Simulation summary

ordered ZnSe$_{0.75}$S$_{0.25}$ (#160)
functional: DFT (r2SCAN)
remark: signs depend on the cell's orientation
piezoelectric polarisation per unit strain, e$_{15}$: -0.01 C/m2
piezoelectric polarisation per unit strain, e$_{22}$: 0.02 C/m2
piezoelectric polarisation per unit strain, e$_{31}$: -0.01 C/m2
piezoelectric polarisation per unit strain, e$_{33}$: 0.05 C/m2

AlCrO$_{6}$Sc$_{2}$ (#146)
functional: r2SCAN+U and HSE06
remark: signs depend on the cell's orientation
piezoelectric polarisation per unit strain, e$_{11}$: 0.09 C/m2
piezoelectric polarisation per unit strain, e$_{14}$: -0.02 C/m2
piezoelectric polarisation per unit strain, e$_{15}$: 0.09 C/m2
piezoelectric polarisation per unit strain, e$_{22}$: -0.18 C/m2
piezoelectric polarisation per unit strain, e$_{31}$: 0.37 C/m2
piezoelectric polarisation per unit strain, e$_{33}$: 1.84 C/m2